Pca2₁ HfO2 with Y on 6.25% and P on 6.25% of the cation sites, stress-free, one quasi-random Hf28Y2P2O64 cell | r²SCAN+rVV10 (remark: not checked against measurements) | mean optical permittivity 4.52